compound; system; theory; remark; result
Au_5 cluster on the clean TaC(100) surface; most stable configuration found, no reaction with the surface; r²SCAN+rVV10; "this method missed its lab check; a larger cell may hold a lower, longer shape"; "binding energy per atom against isolated adatoms (positive if bound) 0.31 eV; energy to detach one atom as an isolated adatom 0.37 eV; energy per atom relative to the bulk metal 0.59 eV; binding energy per atom against free atoms (positive if bound) 3.23 eV; energy to split into adsorbed clusters of 3 and 2 atoms 0.81 eV"
W_5 cluster on the clean TiC(100) surface; most stable configuration found, no reaction with the surface; r²SCAN+rVV10; this method missed its lab check; "binding energy per atom against isolated adatoms (positive if bound) 1.19 eV; energy to detach one atom as an isolated adatom 1.13 eV; energy per atom relative to the bulk metal 2.13 eV; binding energy per atom against free atoms (positive if bound) 6.22 eV"
Ti_6/ML-WSe2 (ML = monolayer); most stable configuration found, no reaction with the surface; rev-vdW-DF2; "the same calculation in r2SCAN+rVV10 missed its lab check; rests on an intact structure that is metastable against reacting with the surface"; "binding energy per atom against isolated adatoms (positive if bound) 1.77 eV; energy to detach one atom as an isolated adatom 2.38 eV; energy per atom relative to the bulk metal 1.84 eV; binding energy per atom against free atoms (positive if bound) 3.54 eV; energy to split into adsorbed clusters of 4 and 2 atoms 3.14 eV; energy to split into adsorbed clusters of 3 and 3 atoms 1.69 eV"
a 3-atom W cluster on α-cristobalite SiO2(101) with 4.9 Si-CH3 per nm²; lowest form found, unreacted with the surface; r²SCAN+rVV10; "this method missed its lab check; rests on an intact structure that is metastable against reacting with the surface"; "binding energy per atom against isolated adatoms (positive if bound) 2.72 eV; energy to detach one atom as an isolated adatom 4.35 eV; energy per atom relative to the bulk metal 5.30 eV; binding energy per atom against free atoms (positive if bound) 3.06 eV"
cluster of 5 Pt atoms on Cu(100); most stable configuration found, no reaction with the surface; PBEsol; "the same calculation in r2SCAN+rVV10 missed its lab check; a larger cell may hold a lower, longer shape"; "binding energy per atom against isolated adatoms (positive if bound) 0.41 eV; energy to detach one atom as an isolated adatom 0.74 eV; energy per atom relative to the bulk metal 0.42 eV; energy to split into adsorbed clusters of 3 and 2 atoms 0.67 eV"
3-atom iridium cluster on an unsupported MoS2 monolayer with one out of 16 upper-layer S atoms missing; most stable configuration found, no reaction with the surface; PBEsol; "the same calculation in r2SCAN+rVV10 missed its lab check; each separated part has a vacancy of its own"; "binding energy per atom against isolated adatoms (positive if bound) 0.09 eV; energy to detach one atom as an isolated adatom 0.64 eV"
W_4 cluster on a 1T-PtSe2 monolayer; most stable configuration found, no reaction with the surface; rev-vdW-DF2; "the same calculation in r2SCAN+rVV10 missed its lab check; includes a reaction with the surface; rests on an intact structure that is metastable against reacting with the surface"; "binding energy per atom against isolated adatoms (positive if bound) -1.68 eV; energy to detach one atom as an isolated adatom -0.54 eV"
a 6-atom Ti cluster on monolayer WS2; lowest form found, unreacted with the surface; r²SCAN+rVV10; "this method missed its lab check; rests on an intact structure that is metastable against reacting with the surface"; "binding energy per atom against isolated adatoms (positive if bound) 1.42 eV; energy to detach one atom as an isolated adatom 1.89 eV; energy per atom relative to the bulk metal 1.60 eV; binding energy per atom against free atoms (positive if bound) 3.28 eV; energy to split into adsorbed clusters of 4 and 2 atoms 2.41 eV; energy to split into adsorbed clusters of 3 and 3 atoms 0.80 eV"
4-atom Ta cluster on a single sheet of h-BN; most stable configuration found, no reaction with the surface; r²SCAN+rVV10; this method missed its lab check; "binding energy per atom against isolated adatoms (positive if bound) 3.73 eV; energy to detach one atom as an isolated adatom 4.48 eV; energy per atom relative to the bulk metal 3.78 eV; binding energy per atom against free atoms (positive if bound) 4.53 eV; energy to split into adsorbed clusters of 2 and 2 atoms 6.53 eV"
Mo_6 cluster on the clean MgO(100) surface; most stable configuration found, no reaction with the surface; PBEsol; the same calculation in r2SCAN+rVV10 missed its lab check; "binding energy per atom against isolated adatoms (positive if bound) 3.80 eV; energy per atom relative to the bulk metal 2.73 eV; binding energy per atom against free atoms (positive if bound) 4.39 eV; energy to split into adsorbed clusters of 4 and 2 atoms 4.60 eV; energy to split into adsorbed clusters of 3 and 3 atoms 5.94 eV"
cluster of 5 Al atoms on Mo(110); most stable configuration found, no reaction with the surface; PBEsol; the same calculation in r2SCAN+rVV10 missed its lab check; "binding energy per atom against isolated adatoms (positive if bound) 0.31 eV; energy to detach one atom as an isolated adatom 0.34 eV; energy per atom relative to the bulk metal -0.72 eV; binding energy per atom against free atoms (positive if bound) 4.53 eV; energy to split into adsorbed clusters of 3 and 2 atoms 0.51 eV"
5-atom Au cluster on bare distorted cubic TaN(100); most stable configuration found, no reaction with the surface; PBEsol; "the same calculation in r2SCAN+rVV10 missed its lab check; the thin slab's layers came apart, and that gain counts as binding; a larger cell may hold a lower, longer shape; a soft, vacancy-free slab, unlike the real crystal"; "binding energy per atom against isolated adatoms (positive if bound) 0.33 eV; energy to detach one atom as an isolated adatom 0.58 eV; energy per atom relative to the bulk metal 0.34 eV; binding energy per atom against free atoms (positive if bound) 3.40 eV; energy to split into adsorbed clusters of 3 and 2 atoms 0.64 eV"